First-principles data

Ba$_{5}$In$_{2}$Zn(010) surface (Pbam), t$_{film}$ = 7.1 Å; r2SCAN+SOC; E$_{vac}$ − E$_{F}$: 2.13 eV
MgSnYb(10$\bar{1}$0) surface (P$\bar{6}$2m), t$_{film}$ = 6.5 Å; r2SCAN; E$_{vac}$ − E$_{F}$: 3.30 eV
Ag$_{3}$La$_{4}$Pd (P4/mmm); r2SCAN-L; DOS near E$_{F}$ (about ±0.4 eV): 1.030 states/eV per atom
Sn3Ge4 (C2/m); r2SCAN; formation energy from the elements: 0.04 eV per atom
CrIr$_{3}$La$_{2}$P$_{4}$ (P$\bar{4}$m2), neutral La vacancy, simulation box of 30 atoms; r2SCAN (remark: not the ground state); DOS near E$_{F}$ (about ±0.4 eV): 0.404 states/eV per atom; spin polarisation of the electronic states near the Fermi level: 3.89 %; maximum local spin moment: 3.018 Bohr magnetons
D022 vanadium trialuminide (I4/mmm), Zr atom occupying an Al lattice site (site 2 of 2), Zr doping level: 3.7%; LDA; DOS near E$_{F}$ (about ±0.4 eV): 0.427 states/eV per atom
Y6ZnSe5 (C2/m), neutral Zn interstitial, 36-atom cell, from the pure elements; r2SCAN+SOC (remark: doubtful: it includes the strain energy of another functional's geometry); E$_{f}$: 3.00 eV
NiSe$_{4}$V$_{2}$(010) surface (C2/m), t$_{film}$ = 6.7 Å; HISS; E$_{vac}$ − E$_{F}$: 5.31 eV
C49 zirconium disilicide; SCAN+rVV10; DOS near E$_{F}$ (about ±0.2 eV): 0.206 states/eV per atom
AlBaZn$_{2}$ (R$\bar{3}$m); PBEsol; K$_{0}$: 45 GPa
Mo$_{2}$Si$_{6}$W(001) surface (Fmmm), t$_{film}$ = 20.3 Å; TASK; DOS near E$_{F}$ (about ±0.2 eV): 0.187 states/eV per atom
MnCr2TeO8 (Cmmm), neutral O vacancy (next to 2 Cr and 1 Te), 24-atom cell; r2SCAN (remark: not the ground state); DOS near E$_{F}$ (about ±0.4 eV): 0.160 states/eV per atom; net spin magnetisation per cell: 18 Bohr magnetons; maximum local spin moment: 2.785 Bohr magnetons
AlCoRh$_{2}$(110) surface (Fm$\bar{3}$m), t$_{film}$ = 4.2 Å; rMS-RPBEl; E$_{vac}$ − E$_{F}$: 4.64 eV
Rb2PtH6 (Fm-3m), (110) surface, 6.0 Å film; TPSS; theoretical lowest direct band-gap energy E$_{dir}$: 4.496 eV
Au$_{2}$InLa(10$\bar{1}$0) surface (P6$_{3}$/mmc), t$_{film}$ = 12.5 Å; PBEsol; E$_{surf}$: 1.17 J/m2
PtSn$_{2}$(100) surface (P2$_{1}$/c), t$_{film}$ = 12.1 Å; HSE06; E$_{vac}$ − E$_{F}$: 4.27 eV
NaCdAs (Pnma), (001) surface, 8.0 Å film; LDA; IP: 3.19 eV
yttrium(III) iodide (R$\bar{3}$), two-dimensional structure, 2 ML; LDA; IP: 6.74 eV
ScV$_{2}$(110) surface (I4/mmm), t$_{film}$ = 4.5 Å; PBEsol; DOS near E$_{F}$ (about ±0.2 eV): 1.652 states/eV per atom
Al$_{3}$As$_{6}$BIn$_{2}$ (Cm), Ge atom occupying an In lattice site (site 2 of 2), site fraction 1/6; PBEsol; ΔE$_{sub}$: 0.67 eV
BaFeO$_{5}$Sr$_{2}$, (010) thin film, ~12 Å thick, indexed on the ordered crystal's axes, outermost O replaced by S; HSE06 (remark: doubtful); theoretical band gap: 0.80 eV
anhydrous phase B-type Ge$_{5}$Mg$_{14}$O$_{24}$, neutral Mg vacancy (site 6 of 6), simulation box of 86 atoms; LDA; net spin magnetisation per cell: 2 Bohr magnetons; maximum local spin moment: 0.361 Bohr magnetons
Al$_{6}$Ni$_{5}$Pt (P4/mmm), neutral Ni vacancy (site 3 of 3), 48-atom supercell, referenced to the pure elements; r2SCAN; E$_{f}$: 1.26 eV
Al$_{13}$Ge$_{2}$P$_{10}$Sb$_{5}$ (P1), dopant pair: middle; HISS; theoretical largest energy gap near the Fermi level: 0.865 eV; theoretical E$_{gap}$ (HOMO-LUMO): 0.423 eV
GeSc$_{6}$Sn$_{2}$ (P31m), neutral Sc vacancy (11-fold site), 27-atom supercell, referenced to the pure elements; r2SCAN; E$_{f}$: 2.27 eV
Hf$_{2}$P$_{4}$ScY (P2/m), neutral N interstitial, 32-atom supercell, referenced to the pure elements; HSE06 (remark: doubtful: it includes the strain energy of another functional's geometry); E$_{f}$: 0.99 eV
CoFeTaTi(110) surface (F$\bar{4}$3m), t$_{film}$ = 8.4 Å; r2SCAN+rVV10 (remark: doubtful); total magnetic moment per atom: 0.26 Bohr magnetons per atom
WC-type ruthenium monoboride, Ni atom occupying a Ru lattice site, site fraction 1/18; r2SCAN; DOS near E$_{F}$ (about ±0.4 eV): 0.328 states/eV per atom
LaAuO3 (P21/m), Zn substituting for Au, 1 in 6; PBEsol; net spin magnetisation per cell: 1 Bohr magnetons; maximum local spin moment: 0.211 Bohr magnetons
Mn$_{3}$PtRh$_{2}$(10$\bar{1}$0) surface (P$\bar{3}$m1), t$_{film}$ = 3.7 Å; r2SCAN; DOS near E$_{F}$ (about ±0.2 eV): 0.628 states/eV per atom; spin polarisation of the electronic states near the Fermi level: 19.08 %; maximum local spin moment: 4.345 Bohr magnetons
O$_{8}$Sc$_{2}$V$_{3}$(100) surface (C2/m), t$_{film}$ = 14.9 Å; PBEsol; DOS near E$_{F}$ (about ±0.2 eV): 0.466 states/eV per atom; spin polarisation of the electronic states near the Fermi level: 79.94 %; maximum local spin moment: 1.377 Bohr magnetons
CaCo$_{2}$Sn$_{2}$(100) surface (I4/mmm), t$_{film}$ = 4.2 Å; MS1 (remark: doubtful: it includes the strain energy of another functional's geometry); E$_{surf}$: 0.74 J/m2